compound & symmetry & theory & net magnetization [Bohr magnetons per atom] \\
\hline
Ti15PdK16S40 & No. 1 & r2SCANh & 0.00 \\